Within DFT (PBE), ordered Ba0.5Sr0.5MnO3 (space group P-6m2, No. 187) (+1.2% uniaxial strain along [1-100]) (remark: not the ground state) is found to have a maximum atom-resolved spin moment of 2.722 μ_B, an E_strained − E_unstrained of 0.593 meV atom⁻¹ and a uniaxial stress (tension positive) of 1.378 GPa.
Li3TiAl2O6 (space group C2/m) was studied in LDA+U, where its maximum atom-resolved spin moment equals 0.743 μ_B.
Within PBE+U, NiBi2VO6 (space group R3, No. 146) is found to have a maximum atom-resolved spin moment of 1.780 μ_B.
KLaMnO3 (space group C2/m) was studied in PBE+U, where its maximum atom-resolved spin moment equals 4.470 μ_B.
Pb2FeNbO6 (space group Pmm2) (spins alternating (001) planes) was studied in DFT (PBEsol), where its maximum atom-resolved spin moment equals 3.528 μ_B and its E − E_FM (reference started ferromagnetic) equals -57.36 meV per Fe atom. In experiments on PbFe0.5Nb0.5O3 (alloy, rhombohedral perovskite, R3), the ordered moment is 0.8 μB (polycrystal, for Fe, 77 K, neutron diffraction).
Within DFT (PBE), Ti3ReS8 (space group P-6m2, No. 187) (at 0.5 GPa) is found to have a maximum atom-resolved spin moment of 0.003 μ_B.
Within SCAN, ZnMnO3 (space group I4/mcm, No. 140) is found to have a maximum atom-resolved spin moment of 2.559 μ_B.
Within PBE+U, MnFCl (space group F-43m, No. 216) (remark: not the ground state) is found to have a maximum atom-resolved spin moment of 4.567 μ_B.
Within DFT (PBEsol), Fe2Se3O9 (space group P6_3/m, No. 176) (+3% uniaxial strain along [0001]) (remark: not the ground state) is found to have a maximum atom-resolved spin moment of 3.932 μ_B, an E_strained − E_unstrained of 3.145 meV atom⁻¹ and a uniaxial stress (tension positive) of 2.667 GPa.
BaEuAl8 (space group Cmmm) was studied in HSE06 hybrid DFT, where its maximum atom-resolved spin moment equals 6.717 μ_B.
Gd2Pt2Cd (space group P4/mbm, No. 127) was studied in PBE+U, where its maximum atom-resolved spin moment equals 6.950 μ_B.
Within r2SCAN meta-GGA, La2ScTiO6 (space group P4/mmm, No. 123) (at 1.5 GPa) (remark: doubtful) is found to have a maximum atom-resolved spin moment of 0.529 μ_B.
Fe2GaO4 (space group Imma, No. 74) (+1% biaxial strain in the (100) plane) was studied in DFT (PBEsol), where its maximum atom-resolved spin moment equals 3.589 μ_B, its E_strained − E_unstrained equals 1.806 meV atom⁻¹ and its mean biaxial stress (tension positive) equals 3.097 GPa.
Ba2CoGa3 (space group Fmmm) was studied in DFT (PBE), where its maximum atom-resolved spin moment equals 0.920 μ_B.
Within DFT (PBE), Lu3Mn2CoSn6 (space group Cmmm, No. 65) is found to have a maximum atom-resolved spin moment of 2.920 μ_B.
Within HSE06 hybrid DFT, MnSi (space group P2_13, No. 198) (on the lattice of RhSi) is found to have a maximum atom-resolved spin moment of 3.214 μ_B. Experiment gives unstrained MnSi (B20, P213) an ordered moment of 0.4 μB (for Mn, approximate, low-temperature helical phase).